r2SCAN predicts that AlN (P63mc) with Ge on 6.25% of the Al sites (3.0×10²¹ cm⁻³) (periodic array of neutral dopants, at the undoped r2SCAN lattice, site symmetry 3m) (remark: not checked against measurements) has an average first-shell distance around germanium of 1.993 Å, a smallest first-neighbour distance around germanium of 1.977 Å, a longest first-neighbour distance around the germanium atom of 2.042 Å, a Ge offset from the regular lattice position of 0.02 Å and a ⟨dNN⟩ of the replaced atom in the pure host of 1.891 Å. r2SCAN-D4//ωB97X-D3(BJ) predicts that the gas-phase protolysis Zr(N(CH3)2)4 + HCOOH → Zr(N(CH3)2)3(HCOO) + HN(CH3)2 (remark: the same calculation in ωB97M-V missed its lab check on transition metals' reaction enthalpies) has a ΔHr(T = 298 K) of -109.7 kJ mol⁻¹. r2SCAN gives a N dopant on an O site (N_O) in anatase TiO2 (net spin 0 μB at charge +5 and 1 μB at charge +4) (remark: it has rearranged away from the named sites; one charge is never the lowest (negative U); such values missed their lab check) a relaxation energy in charge state +5, from the equilibrium geometry of charge state +4 of 1.29 eV, a SHR in charge state +5, from the geometry of charge state +4 of 26, a ħω_eff, charge state q = +5, along the +5/+4 configuration coordinate of 45 meV and a ħω_eff, charge state q = +4, along the +5/+4 configuration coordinate of 46 meV. HSE06-D3(BJ)//r2SCAN+rVV10 predicts that the reaction O-Zr(NEtMe)3* + OH → O-Zr(NEtMe)2(NMeCHMe)* + H2O (hydrogen abstraction by a radical; following O-H* + Zr(NEtMe)4 → O-Zr(NEtMe)3* + HNEtMe; the grafted Zr is bonded to one O and one OH of the surface) on α-cristobalite SiO2(101) surface with 4.9 single silanol groups/nm² (1.63 nm² cell) (remark: not checked against measurements) has a net energy change from isolated reactants to isolated products of -1.30 eV. r2SCAN with HSE06 band edges + a polaron self-interaction correction predicts that Na on In's site in InAl3As4 (space group P-43m) (an ordered alloy, in the growth that favours it most, with chemical potentials relative to the elements of -0.92 eV for Na and -0.66 eV for In) (remark: not converged with the cell's size; not checked against measurements) has a defect formation energy ΔHD,q (q = -1, EF = EV) of 3.16 eV. harmonic transition-state theory on rev-vdW-DF2 predicts that the reaction NiCp2* → Ni(cyclo[CCHCHCHCH])(Cp)* + H* on Ni-terminated δ-Ni2Si(100) (axes b < a < c) (remark: this method missed its lab check on barriers; an adsorbate's ring lies on the surface, and has nearly left its metal) has a log10(k_rev/s⁻¹) at 300 °C, per site at unit coverages of -15.5. r2SCAN+rVV10 predicts that calcium and tungsten co-doped ZrO2, monoclinic P21/c polymorph, 3.12% and 3.12% of cation sites respectively (stress-free, one quasi-random Zr30CaWO64 cell) (remark: not checked against measurements) has a pseudocubic short-axis length of 5.129 Å, a middle pseudocubic lattice parameter of 5.234 Å and a longest pseudocubic lattice constant of 5.281 Å. ωB97M-V/SMD//B3LYP-D4 gives the third transition state for In–Sb bond cleavage in In(OH)2(H2O)-SbH2 (InSb cluster model) by HCl in water (3 further explicit waters, etchant at 1 mol/L, its parts already together, a path on which the metal first binds the new group; at this point: In-Sb breaks) (remark: the vibrations don't confirm a saddle) an In-Sb Wiberg bond order (bond to the leaving group) of 0.20. r2SCAN with semicore states predicts that a Ga atom (bonded to 4 O at 1.82 to 1.91 Å) (the lower in coupling of 2 such) in non-crystalline Ga-Zn oxide of metal composition Ga:Zn = 1:1 (defect-free, quenched sample 3) (remark: such values missed their lab check; a learned potential made the glass) has a NQCC C_Q for Ga-71 of 17.7 MHz. HSE06 predicts that a P–vacancy defect pair (P_Ge–v_Ge) in alpha-quartz GeO2 (in its lowest form at each charge) (remark: depends on the cell's size; not checked against measurements) has a min eig(Pij), elastic dipole tensor, q = -1, EF − E_VBM = 0 (positive for expansion) of -22.9 eV, an intermediate principal value of the elastic dipole tensor (positive = expansive) for charge state -1, Fermi level at the VBM of -5.4 eV and a maximum principal elastic dipole, charge -1, EF − E_VBM = 0 (positive for expansion) of 2.5 eV. rev-vdW-DF2 predicts that interstitial N in the subsurface of Sc-terminated ScSi(010) (axes c < a < b, 1.7 N atoms/nm², most stable site up to 2.15 Å deep) (remark: this method missed its lab check on pure metals) has a solution energy of nitrogen with respect to gaseous NH3 less 3/2 H2 (exothermic negative) of 0.30 eV. DD-RSH-CAM gives N in an interstitial position (N_i) in hafnon (HfSiO4) (remark: a lower state may be missing; an unsure finite-size correction; the carriers may be the host's own; a charge may not be stable; the guest may have taken a host atom's site; this method missed its lab check) a (5+/3+) charge transition level above the VBM of 1.48 eV and a (5+/3+) charge transition level below the CBM of 7.42 eV.